DFT-r2SCAN predicts that Ti₃ThNa₂O₉ (P-3c1, trigonal) has an ε_inf of 5.65, a lowest optical phonon frequency of 62 1/cm, a wavenumber of the highest vibrational mode at the Brillouin zone center with TO–LO splitting of 845 1/cm, a largest principal refractive index of 2.39 and a max. principal BEC of Ti of 8.39 e.
DFT-r2SCAN predicts that Mo₂TbLiO₈ (C2, monoclinic) has an ε_inf of 4.05, a wavenumber of the lowest optical phonon at the Γ point of 58 1/cm, a wavenumber of the highest vibrational mode at the Brillouin zone center with TO–LO splitting of 928 1/cm and an average polar-mode frequency ⟨ω⟩ of 82 1/cm.
DFT-r2SCAN gives La₂PbS₄ (P222₁, orthorhombic) an ε_inf of 8.57.
DFT-r2SCAN predicts that farringtonite Mg3(PO4)2 (P21/c) has an ε_inf of 2.39, a wavenumber of the lowest optical phonon at the Γ point of 107 1/cm and a wavenumber of the highest vibrational mode at the Brillouin zone center with TO–LO splitting of 1192 1/cm.
DFT-r2SCAN predicts that SrLiP (P6₃/mmc, hexagonal) has an ε_inf of 6.97.
DFT-r2SCAN gives IrSbTe (P2₁3, cubic) an ε_inf of 17.89, a wavenumber of the lowest optical phonon at the Γ point of 95 1/cm, a wavenumber of the highest vibrational mode at the Brillouin zone center with TO–LO splitting of 219 1/cm and a 1/ε∞ − 1/ε_0 of 0.0132.
DFT-r2SCAN gives calcium metagermanate perovskite (Pnma, orthorhombic) an ε_inf of 4.08, a wavenumber of the lowest optical phonon at the Γ point of 150 1/cm, a wavenumber of the highest vibrational mode at the Brillouin zone center with TO–LO splitting of 794 1/cm, a lowest polar phonon frequency of 164 1/cm and a static birefringence Δn(0) of 0.22.
DFT-r2SCAN predicts that lithium indium diselenide (R-3m, rhombohedral) has an ε_inf of 7.35.